DFT results

PaCrYO6 (space group P312) / r2SCAN meta-GGA / effective mass of conduction electrons within the a–b plane 2.3 m_0 / electron effective mass me* along the c direction 10 m_0
PdNiTi2 (space group Pm) / r2SCAN meta-GGA / plasma frequency ωp 3.30 eV / root mean square (RMS) electron velocity on the Fermi surface 2.64 ×10⁵ m/s / ρ0 × λ 13.1 ×10⁻¹⁶ Ω m² / lowest plasma frequency ωp 2.77 eV / maximum plasma frequency 4.10 eV / resistivity scaling figure of merit ρλ for the best axis 9.01 ×10⁻¹⁶ Ω m²
La2B2C3 (space group C2/m) / r2SCAN meta-GGA / B NQCC (absolute value) 3.06 MHz / position of the highest-frequency peak in the boron NQR spectrum 1.53 MHz
P2Te (space group C2/m) / r²SCAN+rVV10 / lightness in the CIE L*a*b* color space 68 / a* coordinate in CIELAB color space 3 / b* (CIELAB color) 0.00 / metric chroma C*ab 3
Mg3Sb (space group I4/mmm) / r2SCAN meta-GGA / real part ε1 of the complex permittivity for 633 nm light -6.8 / ε″(633 nm) 26
Ga3Mo2Nb4C3 (space group C2/c) / r2SCAN meta-GGA / electric field gradient Vzz at Mo -1.20 ×10²¹ V/m² / ηQ(Mo) 0.41 / Mo NQCC (absolute value) 0.637 MHz / position of the highest-frequency peak in the molybdenum NQR spectrum 0.185 MHz
Sc2MgAg (space group Fm-3m) / r2SCAN meta-GGA / absorptive part of the interband relative permittivity at 3 eV 8.7 / absorptive part of the interband relative permittivity at 5 eV 7.7
RbTlSiSeS2 (space group C2/m) / HSE06 hybrid DFT / computed VBM–CBM gap 2.85 eV
PdCs3H5 (space group P4/mbm) / r2SCAN meta-GGA / minimum Pd–H interatomic distance 1.65 Å / minimum Cs–H interatomic distance 2.98 Å
NpLaCl6 (space group P-6) / r²SCAN+rVV10 / computed smallest direct band-gap energy Eg,dir 1.52 eV / computed band gap in the presence of spin-orbit coupling 1.05 eV
Ir3Rh2Mo4 (space group C2/m) / r2SCAN meta-GGA / plasma frequency ωp 4.95 eV / root mean square (RMS) electron velocity on the Fermi surface 4.33 ×10⁵ m/s / ρ0 × λ 9.55 ×10⁻¹⁶ Ω m² / lowest plasma frequency ωp 4.26 eV / maximum plasma frequency 5.35 eV / resistivity scaling figure of merit ρλ for the best axis 8.20 ×10⁻¹⁶ Ω m²
MoPd4Pt (space group P2/m) / r2SCAN meta-GGA / real part ε1 of the complex permittivity for 633 nm light -17 / ε″(633 nm) 35
Ag2PdF (space group P-6m2) / r2SCAN meta-GGA / heat of formation -0.61 eV per atom
Pt8La2B (space group Amm2) / r2SCAN meta-GGA / minimum Pt–B interatomic distance 2.10 Å / distance between nearest platinum atoms 2.67 Å / minimum La–Pt interatomic distance 3.01 Å
Cu4KF8 (space group C2/m) / r2SCAN meta-GGA / net magnetization 0.16 T / spin polarization P at the Fermi energy -100 %
BiNi2Sr5 (space group I4/mcm) / r2SCAN meta-GGA / heat of formation -0.28 eV per atom
NiMgSrF6 (space group P-31c) / r²SCAN+U / spin splitting between the valence band edges 0.12 eV / onset of opposite-spin states above the bottom of the conduction band 0.55 eV
Zn5Ni2Y (space group Immm) / r2SCAN meta-GGA / Y 4d orbital occupancy per atom 2.5 / DOS-weighted average of E − EF over occupied Y 4d states -2.15 eV / Ni 3d orbital occupancy per atom 9.1 / DOS-weighted average of E − EF over occupied Ni 3d states -1.81 eV / Zn 3d orbital occupancy per atom 10 / DOS-weighted average of E − EF over occupied Zn 3d states -7.39 eV
Ga3Ni4Si (space group R3) / r2SCAN meta-GGA / second-order elastic constant C11 277 GPa / second-order elastic constant C12 118 GPa / second-order elastic constant C13 120 GPa / second-order elastic constant C33 292 GPa / second-order elastic constant C44 83.9 GPa / second-order elastic constant C14 6.3 GPa
C28H24N2O2S (space group C2) / r²SCAN+rVV10 / second-order elastic constant C11 22.5 GPa / second-order elastic constant C12 6.8 GPa / second-order elastic constant C13 10.8 GPa / second-order elastic constant C22 15.0 GPa / second-order elastic constant C23 10.1 GPa / second-order elastic constant C33 16.6 GPa
Ga3RhY2 (space group P6_3/mmc) / r2SCAN meta-GGA / net magnetic moment μ 0.06 μ_B/atom
Os2GdCP (space group Cmcm) / r2SCAN meta-GGA / d ln M/d ln V 0.02 / bulk modulus under hydrostatic loading 223 GPa
Ni2Mn2GeSi (space group Pmc2_1) / r2SCAN meta-GGA / Bader partial charge averaged over Mn sites 0.72 e / Bader partial charge averaged over Ni sites -0.46 e / Bader partial charge averaged over Ge sites -0.46 e / Bader partial charge averaged over Si sites -0.06 e
Na2PdH2 (space group I4/mmm) / r2SCAN meta-GGA / absorptive part of the interband relative permittivity at 0.5 eV 0.00 / absorptive part of the interband relative permittivity at 0.75 eV 5.6 / absorptive part of the interband relative permittivity at 1 eV 17 / absorptive part of the interband relative permittivity at 1.25 eV 12 / absorptive part of the interband relative permittivity at 1.5 eV 10 / absorptive part of the interband relative permittivity at 2 eV 8.3
NbVAs (space group Pnma) / r2SCAN meta-GGA / Bader partial charge averaged over Nb sites 0.86 e / Bader partial charge averaged over V sites 0.70 e / Bader partial charge averaged over As sites -1.56 e
Ga6PdY2 (space group Fm-3m) / r2SCAN meta-GGA / lightness in the CIE L*a*b* color space 82 / a* coordinate in CIELAB color space -1 / b* (CIELAB color) 5 / metric chroma C*ab 5
SrMg11Rh (space group C2/m) / r2SCAN meta-GGA / lightness in the CIE L*a*b* color space 88 / a* coordinate in CIELAB color space 1 / b* (CIELAB color) -1 / metric chroma C*ab 1
PdNiSi (space group P-62m) / r2SCAN meta-GGA / heat of formation -0.61 eV per atom
Ca2La4Sb3O2 (space group I4/mmm) / r²SCAN+rVV10 / DOS(EF) (with SOC) 0.25 per eV per atom
LaAsSe3 (space group Pnma) / r2SCAN meta-GGA / La 5d orbital occupancy per atom 1.7 / La 4f orbital occupancy per atom 0.2 / normalized first moment of the occupied La 4f projected density of states about the VBM -1.94 eV / As 4s orbital occupancy per atom 1.9 / normalized first moment of the occupied As 4s projected density of states about the VBM -10.45 eV / As 4p orbital occupancy per atom 2.7
TaNbCTe2 (space group P3m1) / r²SCAN+rVV10 (remark: metallic, and in good metals electrons carry most of the heat) / bulk-to-shear modulus ratio 1.34 / longitudinal speed of sound 3.72 km/s / transverse speed of sound 2.28 km/s / vm 2.51 km/s / θD 277 K / minimum lattice thermal conductivity κ_min 0.63 W/m-K
NaCoCO7S (space group P1) / r²SCAN+U / net magnetic moment μ 0.00 μ_B/atom